Calculated properties

Within HSE06, the (110) surface plane of orthorhombic HfTi2AlN (space group Cmcm) (slab thickness = 11.9 Å) is found to have a work function φ of 3.38 eV.

Zr2PdSb3 (space group P-4m2) was studied in r2SCAN+SOC, where its mean density of states in a window of roughly ±0.4 eV centred on EF equals 0.483 states/eV per atom.

A neutral Pd-site vacancy (VPd) (site 1 of 5) in tetragonal ordered Zr0.5Ti0.5Pd7 (space group P4/mmm) (32-atom simulation cell, with respect to the elemental phases) was studied in r2SCAN-L (remark: doubtful: it includes the strain energy of another functional's geometry), where its formation enthalpy equals 1.20 eV.

The (110) surface of Hf3Mn2Pd (space group P4/mmm) (9.0 Å film) was studied in r2SCAN+rVV10 (remark: doubtful: the cells may differ in a second way, such as a distortion that only some of them made, so their differences needn't come from the stated change), where its work function φ equals 4.16 eV.

Within PET-OMat-S (machine-learned potential), a W-for-Sc substitution (WSc) (12-fold site) in monoclinic Sc5Pd4Si6 (space group C2/m) (site fraction 1/10) is found to have a substitution energy E_sub of 2.69 eV.

An Al-for-Sn substitution (AlSn) (site 1 of 3) in orthorhombic Ba2MgAg3Sn4 (space group C222) (site fraction 1/12) was studied in HSE06, where its substitution energy E_sub equals 0.37 eV.

Within PBEsol, the (11-20) surface of MnCo3 (space group P-6m2) (4.9 Å film) is found to have a mean nearest-neighbour distance of 2.343 Å, a slab thickness between the outermost nuclei of 4.342 Å and a shortest interatomic distance d_min of 2.310 Å.

monoclinic CuVO3 (space group Cm) was studied in HSE06, where its theoretical bandgap energy equals 1.97 eV.

Within r2SCAN, a Sc-for-Ba substitution (ScBa) in rhombohedral Ba3W2O9 (space group R-3c) (site fraction 1/6) is found to have a substitution energy E_sub of 2.56 eV.

Within LDA, the (110) surface of ScHfIrCo (space group F-43m) (9.0 Å film) is found to have a work function φ of 3.92 eV.

Within PET-OMAD-S (machine-learned potential), tetragonal HfTa5Ag2 (space group P-4m2) is found to have an incompressibility of 168 GPa.

Within HSE06, tetragonal Sr5MgIn4 (space group P4/mmm) is found to have a theoretical bandgap energy of 0.00 eV.

Within rVV10, rhombohedral Ge2Sb4Se3Te5 (space group R3m) is found to have an elastic stiffness coefficient c33 of 43.02 GPa, an elastic stiffness coefficient c44 of 24.55 GPa and a Hill-averaged Poisson ratio of 0.264.

hexagonal Sr3AuIn3Ge2 (space group P-62m) was studied in vdW-DF3-opt2 (remark: doubtful: it includes the strain energy of another functional's geometry), where its enthalpy of formation equals -0.61 eV per atom.

The (001) surface plane of tetragonal GdScSb (space group P4/nmm) (slab thickness = 8.2 Å) was studied in MACE-MPA-0 (machine-learned potential), where its surface formation energy equals 0.54 J/m^2.

Within PET-OMat-S (machine-learned potential), the neutral H interstitial (H_i) in tetragonal ordered Mg0.5Hg0.5Te (space group P-4m2) (32-atom simulation cell, with respect to the elemental phases) is found to have a formation enthalpy of 0.94 eV.

An Ag-for-Pd substitution (AgPd) (site 2 of 5) in orthorhombic MnPd11 (space group Immm) (site fraction 1/33) was studied in r2SCAN (remark: not the ground state), where its mean density of states in a window of roughly ±0.4 eV centred on EF equals 1.108 states/eV per atom, its spin polarization P close to the Fermi level equals -21.29 %, its total magnetization of the cell equals 23.34 Bohr magnetons and its max. atomic spin moment ms equals 4.278 Bohr magnetons.

Co substituting for Cu in Ba2IrCuO6 (space group Fm-3m) (1 in 4) was studied in PBEsol (remark: doubtful), where its mean density of states in a window of roughly ±0.4 eV centred on EF equals 0.656 states/eV per atom, its spin polarization P close to the Fermi level equals -9.16 %, its total magnetization of the cell equals 9.287 Bohr magnetons and its max. atomic spin moment ms equals 2.694 Bohr magnetons.

Within PBEsol, trigonal BaScIrO6 (space group P312) is found to have a lowest optical phonon frequency at Γ (imaginary shown as negative) of 83.48 cm-1.

Within HSE06, the (11-20) surface plane of rhombohedral Ba2AuP (space group R-3m) (slab thickness = 18.5 Å) is found to have a theoretical lowest direct band-gap energy E_dir of 1.005 eV.

Within rMS-RPBEl, a Ca-for-Ir substitution (CaIr) in trigonal IrGe4 (space group P3_121) (site fraction 1/6) is found to have a mean density of states in a window of roughly ±0.4 eV centred on EF of 0.316 states/eV per atom.

Ce substituting for Mo in 2H-MoS2 (space group P63/mmc) (1 in 8) was studied in DD-RSH-CAM (remark: doubtful: the moment doesn't fit the electron count, so bands are partly filled on this k-mesh), where its theoretical widest gap in the density of states around EF equals 0.742 eV, its theoretical ε(lowest unoccupied) − ε(highest occupied) equals 0.000 eV, its total magnetization of the cell equals 0.500 Bohr magnetons and its max. atomic spin moment ms equals 0.115 Bohr magnetons.

The (10-10) surface of Y6Ga2Al (space group P-62m) (20.2 Å film) was studied in r2SCAN, where its work function φ equals 2.80 eV.

Within mBEEF, the (101) surface of Zr4PdAg (space group P4/mmm) (12.6 Å film) is found to have a work function φ of 3.22 eV.

The (11-20) surface of CuInS2 (space group R3m) (9.7 Å film) was studied in LDA (remark: doubtful: the gap is so narrow that the bands may be crossed or inverted), where its theoretical bandgap energy equals 0.07 eV. In experiments on bulk CuInS2 (chalcopyrite, I-42d), the band gap is 1.53 eV.

Within GAM, the (001) surface of MnPd10 (space group C2/m) (11.8 Å film) is found to have a theoretical bandgap energy of 0.00 eV.

Within PBEsol, the (100) surface plane of monoclinic Mg2IrZn2 (space group C2/c) (slab thickness = 9.1 Å) is found to have a mean density of states in a window of roughly ±0.2 eV centred on EF of 0.432 states/eV per atom.

tetragonal CoNiCr4S8 (space group I-4m2) was studied in HSE06 (remark: doubtful), where its max. atomic spin moment ms equals 2.901 Bohr magnetons.

monoclinic Sc2Mn2Ga2C (space group C2/m) was studied in PBEsol+DMFT, where its maximum PM-phase persistent d-shell moment equals 0.606 Bohr magnetons, its largest instantaneous d-shell moment m_inst equals 2.082 Bohr magnetons and its quasiparticle mass enhancement equals 1.541.

A neutral Co-site vacancy (VCo) in cubic TaMnCo2 (space group Fm-3m) (32-atom simulation cell, with respect to the elemental phases) was studied in PBEsol, where its formation enthalpy equals 1.47 eV.

A neutral Ag antisite on the Au site (AgAu) (site 4 of 5) in tetragonal Au14AgAl (space group P4/mmm) (supercell of 32 atoms) was studied in r2SCAN, where its avg. 1NN radial relaxation around the defect (+ outward, − inward) equals -0.001 Å and its maximum displacement of a host atom from its unrelaxed position equals 0.057 Å.

The (101) surface of U3Si (space group I4/mcm) (7.3 Å film) was studied in PBEsol, where its surface formation energy equals 2.01 J/m^2.